First-principles data

Formula	System	Method	Remark	Result
unsupported (101) nanosheet comprising 6 cationic layers of t-Hf0.5Zr0.5O2 (P42/nmc)	indexed on a 3.6 × 3.6 × 5.2 Å cell, Hf and Zr in alternate planes, with 2 H2O taken up on each face, doped with 1 Sr for Hf and 1 O vacancy per 45 Å² cell, dopants in the middle layers	LDA on r2SCAN+rVV10 geometries	not checked against measurements	solution energy E_sol referenced to NaCl-type SrO and monoclinic HfO2 -0.110 eV per Sr
a free-standing (-111) film of 6 cation layers cut from monoclinic (P21/c) ZrO2	with 2 H2O taken up on each face, doped with 1 Sr for Zr and 1 O vacancy per 44 Å² cell, dopants in the outermost cation layer	PBEsol on r2SCAN+rVV10 geometries	not checked against measurements; includes a lasting rearrangement of the host	solution energy E_sol referenced to NaCl-type SrO and monoclinic ZrO2 -0.531 eV per Sr